DFT results

DFT (PBEsol) gives ScInPbCl6 [P312] a C33 of 14.59 GPa, a C44 of 6.81 GPa, a Poisson's ratio (Hill) of 0.370, a longitudinal sound speed in the polycrystalline material of 2.621 km s⁻¹, a speed of sound (shear waves, polycrystal) of 1.190 km s⁻¹ and a θ_D^el of 127.6 K.
DFT (PBEsol) predicts that Ni5Au2Sn [I4/mmm] has a C33 of 217.8 GPa, a C44 of 104.7 GPa, a Poisson's ratio (Hill) of 0.363, a longitudinal sound speed in the polycrystalline material of 4.608 km s⁻¹, a speed of sound (shear waves, polycrystal) of 2.139 km s⁻¹ and a θ_D^el of 304.4 K.
DFT (PBEsol) gives CaPt2ZnGa [P4/nmm] a C33 of 177.0 GPa, a C44 of 31.43 GPa, a Poisson's ratio (Hill) of 0.381, a longitudinal sound speed in the polycrystalline material of 3.909 km s⁻¹, a speed of sound (shear waves, polycrystal) of 1.716 km s⁻¹ and a θ_D^el of 219.7 K.
DFT (PBEsol) predicts that Cs2O [R-3m] (on the lattice of Rb2O) has a C33 of 17.36 GPa, a C44 of 4.06 GPa, a Poisson's ratio (Hill) of 0.342, a longitudinal sound speed in the polycrystalline material of 2.069 km s⁻¹, a speed of sound (shear waves, polycrystal) of 1.014 km s⁻¹ and a θ_D^el of 107.3 K.